| Compound | Space group | Case | Method | Remark | Result |
|---|---|---|---|---|---|
| β-Ga2O3 | C2/m | Cl on O's site next to Ge on Ga's site | HSE | shallow levels aren't counted | maximum stable charge 2 e; lowest stable charge state 0 e |
| Cs4Mg3H10 | Cmce | Li_Mg defect, lattice site 4a (0 0 0), host decomposition products as atomic reservoirs | r2SCAN with HSE06 band edges | - | formation energy in the +1 charge state with the Fermi level at the valence band maximum -0.79 eV; formation energy in the -1 charge state with the Fermi level at the valence band maximum 3.51 eV |
| β-Si3N4 | P63/m | Br on N's site, site 2c at 1/3 2/3 0.25 | HSE | further charges may be stable | lattice relaxation energy for hole capture by the 0 charge state 1.13 eV; mean phonon energy Eph for capture of a hole by the 0 charge state 74 meV; classical activation energy for non-radiative capture of a hole by the defect with charge 0 0.81 eV; Eem (radiative h⁺ capture, initial charge 0) 1.92 eV; emission linewidth at 300 K for hole capture by the 0 charge state 0.72 eV |
| MnPSe3 | R-3 | (10-11) slab, P-terminated, with Se beneath, from the bulk band edges | HSE | - | ionisation energy 6.32 eV |